DFT results

Calculations on ScHfTi2N4 (P2/m) with PBEsol yield a mean atomic volume of 10.2 Å3/atom.
With MACE-MPA-0 (machine-learned potential), we obtain for Ta5Ru (C2/m) (-1.5% biaxial strain parallel to (001), zero out-of-plane strain) a ΔE vs. the undeformed cell of 15.04 meV atom⁻¹ and a direction-averaged in-plane stress σ_ip (positive for tension) of -9.680 GPa.
Calculations on Rh6CuNiAl4 (I4/mmm) (+2.4% biaxial strain parallel to (001)) with PET-OMat-S (machine-learned potential) yield a mean atomic volume of 13.7 Å3/atom.
Calculations on Cs2Lu2Bi2S (I4/mmm) (+2.4% [100] uniaxial strain) with PBEsol yield an average DOS within approximately ±0.2 eV of the Fermi level of 0.292 states/eV per atom, a ΔE vs. the undeformed cell of 5.046 meV atom⁻¹ and a σ (uniaxial, tension positive) of 1.859 GPa.
With rev-vdW-DF2, we obtain for YCuP2Se6 (P-31c) a conduction-band effective mass of 0.79 m_0.
With vdW-DF, we obtain for RhNi3Cu4 (I4/mmm) an average DOS within approximately ±0.2 eV of the Fermi level of 1.456 states/eV per atom, a spin polarisation near the Fermi level of -42.90 % and a max. atomic spin moment m_s of 0.389 Bohr magnetons.
With PBEsol, we obtain for In4Al3P5Bi2 (R3m) a mean atomic volume of 21.1 Å3/atom.
With WC, we obtain for β-USi2 (P6/mmm) (+3% biaxial strain in the (10-10) plane, other dimensions held) a net spin moment of 0.58 μB/atom.
Calculations on SrCoSn2Ge (I4mm) with optB88-vdW yield an average DOS within approximately ±0.2 eV of the Fermi level of 0.504 states/eV per atom.
Calculations on BeMg2Te3 (Cmc21) with PBEsol yield a direction-averaged hole mass m_h (harmonic mean) of 0.388 m_0, a VRH shear modulus G of 16.58 GPa, an E_VRH of 44.10 GPa, a median energy of optical transitions of 4.869 eV and a VRH Poisson's ratio of 0.330.
Calculations on AuBi3O6 (P2/m) with B3LYP yield a theoretical smallest direct gap of 2.725 eV.
Calculations on LaAg7O12 (Im-3) with WC yield an average DOS within approximately ±0.4 eV of the Fermi level of 0.359 states/eV per atom.